First-principles data

[DFT-r2SCAN] Y4Ru3Ga in P4/mmm: nearest neighbours (Y–Ru) = 2.94 Å, nearest neighbours (Y–Ga) = 3.01 Å
[DFT-r2SCAN] Fe2CuZn in Cmm2: nearest neighbours (Fe–Fe) = 2.48 Å, nearest neighbours (Cu–Cu) = 2.51 Å, nearest neighbours (Zn–Zn) = 2.51 Å
[DFT-r2SCAN] TiFeCoNi in Pmmm: nearest neighbours (Fe–Co) = 2.53 Å, nearest neighbours (Ti–Ni) = 2.53 Å
[r2SCAN+rVV10] InNp3Rb4S8 in R-3m, No. 166: nearest neighbours (In–S) = 2.73 Å, nearest neighbours (Np–S) = 2.81 Å, nearest neighbours (Rb–S) = 3.30 Å
[DFT-r2SCAN] Ni4Sc5Si6 in Immm, No. 71: nearest neighbours (Ni–Si) = 2.30 Å, nearest neighbours (Sc–Si) = 2.63 Å
[r2SCAN+rVV10] PmSe4Tl2Y in P2/m, No. 10: nearest neighbours (Y–Se) = 2.88 Å, nearest neighbours (Pm–Se) = 2.93 Å, nearest neighbours (Tl–Se) = 3.27 Å
[DFT-r2SCAN] CsCu3Sc2S5 in Cmcm: nearest neighbours (Cu–S) = 2.24 Å, nearest neighbours (Sc–S) = 2.57 Å, nearest neighbours (Cs–S) = 3.32 Å
[DFT-r2SCAN] Ta3Zr4 in P6/mmm, No. 191: nearest neighbours (Zr–Zr) = 2.65 Å, nearest neighbours (Ta–Ta) = 2.73 Å
[DFT-r2SCAN] Li4BaYb2As4 in Immm: nearest neighbours (As–As) = 2.63 Å, nearest neighbours (Li–As) = 2.65 Å, nearest neighbours (Yb–As) = 3.04 Å, nearest neighbours (Ba–As) = 3.24 Å
[DFT-r2SCAN] Ba3O18P4V2 in P-1, No. 2: nearest neighbours (P–O) = 1.51 Å, nearest neighbours (V–O) = 1.61 Å, nearest neighbours (Ba–O) = 2.73 Å
[r2SCAN+rVV10] C5H15Cl2NPW in P-1: nearest neighbours (N–H) = 1.02 Å, nearest neighbours (H–C) = 1.09 Å, nearest neighbours (C–P) = 1.81 Å, nearest neighbours (N–W) = 1.91 Å, nearest neighbours (W–Cl) = 2.40 Å
[DFT-r2SCAN] Al2NbPd8 in C2/m, No. 12: nearest neighbours (Pd–Al) = 2.51 Å, nearest neighbours (Nb–Pd) = 2.64 Å